DFT results

tetragonal MgPd4Zn2Ga (space group P4/mmm, No. 123) by DFT (PBEsol) => resistivity ρ at 300 K 5.3 μΩ-cm
monoclinic Y3Hf2ZrP6 (space group C2/m, No. 12) by DFT (PBEsol) => mean density of states in a window of roughly ±0.4 eV centred on EF 0.349 states/eV per atom, polycrystalline shear modulus in the Voigt-Reuss-Hill approximation 72.80 GPa, E_VRH 181.6 GPa, highest phonon frequency at q = 0 for the cell used in the calculation 348.9 1/cm, excess enthalpy over a mechanical mixture of R-3m YHfP2 and R-3m YZrP2 -0.346 meV atom⁻¹, Poisson's ratio (Hill) 0.247
monoclinic Ga3Al2Bi5 (space group C2, No. 5) by PET-OMat-S (machine-learned potential) => polycrystalline shear modulus in the Voigt-Reuss-Hill approximation 20.52 GPa, E_VRH 51.65 GPa, highest phonon frequency at q = 0 for the cell used in the calculation 260.3 1/cm, Poisson's ratio (Hill) 0.259, isotropic aggregate VP 3.132 km/s, aggregate shear-wave velocity VS 1.787 km/s
rhombohedral Pb2CdSnSe4 (space group R3m, No. 160) by vdW-DF-cx (remark: doubtful: it includes the strain energy of another functional's geometry) => formation energy -0.51 eV atom⁻¹
rhombohedral YMg2SbO6 (space group R3, No. 146), in the unit cell of YCd2SbO6 by HSE06 hybrid DFT => calculated energy gap 4.45 eV
Rb2ZnSnTe4 (space group I-42m) by PET-OMAD-S (machine-learned potential) => frequency of the lowest Γ-point optical mode (negative values denote imaginary frequencies) 35.48 1/cm
tetragonal MgLuNO (space group P4/mmm, No. 123) by r2SCAN meta-GGA => electron effective mass 0.24 mₑ
monoclinic Mg4PdAu3Al2 (space group C2, No. 5) by DFT (PBEsol) => bulk elastic modulus 89 GPa
monoclinic HgAl2PbBr4 (space group C2/m, No. 12), in the unit cell of HgTl2PbBr4 by BEEF-vdW => mean density of states in a window of roughly ±0.2 eV centred on EF 0.177 states/eV per atom
cubic In4SbBi3 (space group P-43m, No. 215) by HSE12s => frequency of the lowest Γ-point optical mode (negative values denote imaginary frequencies) 29.53 1/cm
cubic BaSr3O4 (space group Pm-3m, No. 221) by r2SCAN meta-GGA => ⟨ε∞⟩ 3.621, orientationally averaged refractive index in the long-wavelength limit 1.903, extraordinary minus ordinary refractive index 0.000
orthorhombic GaAl3N3P (space group Amm2, No. 38), uniaxial [010] strain of -1.5% by r2SCAN meta-GGA (remark: doubtful: the gap is so narrow that the bands may be crossed or inverted) => calculated minimum direct band gap 0.019 eV